## Ru at the Σ13 (431)[-111] symmetric tilt grain boundary in fcc Cu, substituting for Cu, 3.07 solute atoms per nm²
PBEsol + Landauer transport results
remark: the same calculation in r2SCAN missed its lab check on pure metals' clean boundaries; may not be converged
specific resistance added to the clean boundary's: 0.525 fΩ m²
specific resistance: 0.666 fΩ m²
mean electron reflection probability: 43.5 %
Landauer conductance per area: 0.6535 ×10¹⁵ S/m²

## Cu at the Σ9 (221)[1-10] symmetric tilt boundary in face-centred cubic Ir, on Ir sites, solute coverage 1.13 atoms/nm²
PBEsol + SOC + Landauer transport results
remark: the same calculation in r2SCAN missed its lab check on pure metals' clean boundaries; may not be converged
specific resistance added to the clean boundary's: 0.011 fΩ m²
specific resistance: 0.682 fΩ m²
mean electron reflection probability: 56.1 %
Landauer conductance per area: 0.8220 ×10¹⁵ S/m²

## B at the Σ17 (530)[001] symmetric tilt grain boundary in bcc W, interstitial, 3.42 solute atoms per nm²
r2SCAN + Landauer transport results
remark: this method missed its lab check on pure metals' clean boundaries; the solute changed the boundary's structure; the functionals differ widely on the added resistance; may not be converged
specific resistance added to the clean boundary's: -0.12 fΩ m²
specific resistance: 1.42 fΩ m²
mean electron reflection probability: 54.4 %
Landauer conductance per area: 0.3824 ×10¹⁵ S/m²

## Sc at the Σ9 (221)[1-10] symmetric tilt boundary in body-centred cubic Mo, on Mo sites, solute coverage 3.36 atoms/nm²
LAK + Landauer transport results
remark: the same calculation in r2SCAN missed its lab check on pure metals' clean boundaries; may not be converged
specific resistance added to the clean boundary's: 0.176 fΩ m²
specific resistance: 1.12 fΩ m²
mean electron reflection probability: 56.3 %
Landauer conductance per area: 0.5026 ×10¹⁵ S/m²